DFT results

At the LDA (VWN) level, trigonal Fe₂Al₃ (space group P3̄m1, No. 164) (remark: not the ground state) shows a magnetic moment per atom of 0.65 μB per atom.

According to r2SCAN meta-GGA, ScCuAg (space group I4mm) has a ρ(300 K) of 10.9 μΩ·cm.

At the PET-OMat-S (machine-learned potential) level, orthorhombic TaNb₂ (space group Cmmm, No. 65) shows a Voigt–Reuss–Hill shear modulus of 14.33 GPa, a modulus of elasticity (Hill average) of 41.83 GPa, a Hill-averaged Poisson ratio of 0.460, a speed of sound (longitudinal, polycrystalline) of 4.167 km/s, a transverse acoustic velocity vT in polycrystalline form of 1.136 km/s and a Debye characteristic temperature from elastic data of 146.4 K.

According to revTPSS, LaZn4Pd (space group F-43m) has a mean density of states in a window of roughly ±0.2 eV centred on EF of 0.598 states/eV per atom.